Simulation summary

Compound, Space group, Method, Result
Al₂Co₉V, P4/mmm, r2SCAN with spin–orbit coupling, magnetic anisotropy constant 0.36 MJ/m³; magnetic anisotropy energy 0.030 meV per magnetic atom; magnetic anisotropy field 0.92 T; magnetic hardness parameter 0.69; bound on the energy product 188 kJ/m³
KFeF₄ (potassium tetrafluoroferrate(III)), Pnma, r2SCAN with spin–orbit coupling, magnetic anisotropy constant 0.059 MJ/m³; magnetic anisotropy energy 0.033 meV per magnetic atom
Co₄Ni₄Rh, I4/mmm, r2SCAN with spin–orbit coupling, magnetic anisotropy constant 0.048 MJ/m³; magnetic anisotropy energy 0.0038 meV per magnetic atom
MnPd5Al2, I4/mmm, r2SCAN with spin–orbit coupling, magnetic anisotropy constant -0.17 MJ/m³; magnetic anisotropy energy -0.12 meV per magnetic atom
Ga₂MnRh, P4/mmm, r2SCAN with spin–orbit coupling, magnetic anisotropy constant 0.27 MJ/m³; magnetic anisotropy energy 0.092 meV per magnetic atom
TaFeSi, P-62m, r2SCAN with spin–orbit coupling, magnetic anisotropy constant 0.74 MJ/m³; magnetic anisotropy energy 0.19 meV per magnetic atom
Cl₆Cs₂MnPb, Fm-3m, r2SCAN with spin–orbit coupling, magnetic anisotropy constant -0.012 MJ/m³; magnetic anisotropy energy -0.023 meV per magnetic atom
Co2CuSnGe, Pmma, r2SCAN with spin–orbit coupling, magnetic anisotropy constant 0.12 MJ/m³; magnetic anisotropy energy 0.053 meV per magnetic atom
Ni₂Pt₅V, Pbam, r2SCAN with spin–orbit coupling, magnetic anisotropy constant 0.20 MJ/m³; magnetic anisotropy energy 0.047 meV per magnetic atom
Sc3Co2Ru, P4/mmm, r2SCAN with spin–orbit coupling, magnetic anisotropy constant -0.34 MJ/m³; magnetic anisotropy energy -0.099 meV per magnetic atom
AlFe₂, I4/mmm, r2SCAN with spin–orbit coupling, magnetic anisotropy constant -0.042 MJ/m³; magnetic anisotropy energy -0.0049 meV per magnetic atom
LaFeSi2, Cmcm, r2SCAN with spin–orbit coupling, magnetic anisotropy constant 0.15 MJ/m³; magnetic anisotropy energy 0.070 meV per magnetic atom
FeRu₂Zr₃, P4/mmm, r2SCAN with spin–orbit coupling, magnetic anisotropy constant -0.058 MJ/m³; magnetic anisotropy energy -0.037 meV per magnetic atom
AgPd₆V, P4/mmm, r2SCAN with spin–orbit coupling, magnetic anisotropy constant 0.052 MJ/m³; magnetic anisotropy energy 0.039 meV per magnetic atom
B₂Cr₃Ni, Fmm2, r2SCAN with spin–orbit coupling, magnetic anisotropy constant 0.26 MJ/m³; magnetic anisotropy energy 0.030 meV per magnetic atom
CCrGaNb, P-3m1, r2SCAN with spin–orbit coupling, magnetic anisotropy constant -0.19 MJ/m³; magnetic anisotropy energy -0.063 meV per magnetic atom
AsOPdV, P4/nmm, r2SCAN with spin–orbit coupling, magnetic anisotropy constant 0.0080 MJ/m³; magnetic anisotropy energy 0.0030 meV per magnetic atom
FeRh3, I4/mmm, r2SCAN with spin–orbit coupling, magnetic anisotropy constant 0.088 MJ/m³; magnetic anisotropy energy 0.030 meV per magnetic atom
B₂Fe₄Hf, P4₂/mnm, r2SCAN with spin–orbit coupling, magnetic anisotropy constant 1.48 MJ/m³; magnetic anisotropy energy 0.18 meV per magnetic atom; magnetic anisotropy field 2.9 T; magnetic hardness parameter 1.06; bound on the energy product 332 kJ/m³
Co₅Ge₃Y, Cmcm, r2SCAN with spin–orbit coupling, magnetic anisotropy constant 0.37 MJ/m³; magnetic anisotropy energy 0.060 meV per magnetic atom; magnetic anisotropy field 1.6 T; magnetic hardness parameter 1.20; bound on the energy product 63 kJ/m³
Au₂MnPd₈, C2/m, r2SCAN with spin–orbit coupling, magnetic anisotropy constant 0.26 MJ/m³; magnetic anisotropy energy 0.28 meV per magnetic atom; magnetic anisotropy field 1.5 T
Cr₂C (dichromium carbide), Pnnm, r2SCAN with spin–orbit coupling, magnetic anisotropy constant 0.21 MJ/m³; magnetic anisotropy energy 0.021 meV per magnetic atom
Fe₂V₃, P4/mmm, r2SCAN with spin–orbit coupling, magnetic anisotropy constant 0.088 MJ/m³; magnetic anisotropy energy 0.0070 meV per magnetic atom; magnetic anisotropy field 0.90 T; magnetic hardness parameter 1.36; bound on the energy product 12 kJ/m³
Co₃Ni₁₂V, P4/mmm, r2SCAN with spin–orbit coupling, magnetic anisotropy constant -0.37 MJ/m³; magnetic anisotropy energy -0.039 meV per magnetic atom